{"formula": "PtNi3", "sg": "Cmmm, #65", "case": "neutral vacancy on the nickel sublattice (site 2 of 3), 32-atom simulation cell, Ni-rich chemical potentials", "xc": "DFT-PBEsol", "defect formation enthalpy ΔH_f [eV]": 1.53}
{"formula": "Na3Ba3PBi2", "sg": "P31m, #157", "case": "neutral vacancy on the sodium sublattice, 27-atom simulation cell, with respect to the elemental phases", "xc": "PET-OMat-S (machine-learned potential)", "defect formation enthalpy ΔH_f [eV]": 0.81}
{"formula": "Sc3Pd2Ge4", "sg": "C2/m, #12", "case": "neutral vacancy on the palladium sublattice, 27-atom simulation cell, with respect to the elemental phases", "xc": "hybrid DFT (HSE06)", "remark": "doubtful: it includes the strain energy of another functional's geometry", "defect formation enthalpy ΔH_f [eV]": 1.81}
{"formula": "ScAuGa", "sg": "P63/mmc, #194", "case": "neutral gallium-on-scandium antisite defect, 36-atom simulation cell, with respect to the elemental phases", "xc": "r2SCAN+D3(BJ)-ATM", "remark": "doubtful", "defect formation enthalpy ΔH_f [eV]": 2.44}
{"formula": "NaIO3", "sg": "Pnma", "case": "neutral O vacancy (site 2 of 2), 40-atom cell, from the pure elements", "xc": "DFT-PBEsol", "remark": "doubtful: two programs disagree under PBEsol", "defect formation enthalpy ΔH_f [eV]": 1.78}
{"formula": "Zr6PdTe2", "sg": "P31m, #157", "case": "neutral vacancy on the zirconium sublattice (11-fold site), 27-atom simulation cell, with respect to the elemental phases", "xc": "MACE-MPA-0 (machine-learned potential)", "defect formation enthalpy ΔH_f [eV]": 1.53}
{"formula": "Ta2Mo2S7Te", "sg": "P3m1", "case": "neutral S vacancy (site 7 of 7), 36-atom cell, from the pure elements", "xc": "DFT (LDA)", "remark": "doubtful: it includes the strain energy of another functional's geometry", "defect formation enthalpy ΔH_f [eV]": 3.51}
{"formula": "PtGaSi", "sg": "P4/nmm, #129", "case": "neutral platinum-on-silicon antisite defect, 24-atom simulation cell, with respect to the elemental phases", "xc": "optB88-vdW", "remark": "doubtful: it includes the strain energy of another functional's geometry", "defect formation enthalpy ΔH_f [eV]": 1.01}
{"formula": "Hf5ZrC2N4", "sg": "P-3m1, #164", "case": "neutral vacancy on the hafnium sublattice (site 2 of 3), 36-atom simulation cell, with respect to the elemental phases", "xc": "SevenNet-l3i5 (machine-learned potential)", "defect formation enthalpy ΔH_f [eV]": 2.35}
{"formula": "InAl4Sb5", "sg": "I-4m2, #119", "case": "neutral aluminum-on-antimony antisite defect (site 3 of 3), 30-atom simulation cell, with respect to the elemental phases", "xc": "PET-OMat-S (machine-learned potential)", "defect formation enthalpy ΔH_f [eV]": 2.26}
{"formula": "Ir3Ni5", "sg": "Cmmm, #65", "case": "neutral vacancy on the iridium sublattice (next to 2 Ir and 10 Ni), 32-atom simulation cell, Ni-rich chemical potentials", "xc": "DFT (r2SCAN)", "defect formation enthalpy ΔH_f [eV]": 1.68}
{"formula": "Sr2MgGa3Sn4", "sg": "C222", "case": "neutral Sn vacancy (site 3 of 3), 30-atom cell, from the pure elements", "xc": "MS0", "remark": "doubtful: it includes the strain energy of another functional's geometry", "defect formation enthalpy ΔH_f [eV]": 0.73}